Computed values

perovskite BaTiO3 with 1 Ca for Ba in 8 formula units, stress-free, space group R3m, pseudocubic axes a ≤ b ≤ c by PBEsol on r2SCAN+rVV10 geometries (remark: not checked against measurements; functionals give different space groups) → mean Ti Born charge Z* parallel to a 6.29 e, average Ti Born charge Z* parallel to b 6.29 e, mean Born effective charge Z*_cc of Ti 6.29 e, mean O Born charge Z* parallel to a -3.02 e, average O Born charge Z* parallel to b -3.02 e, mean Born effective charge Z*_cc of O -3.02 e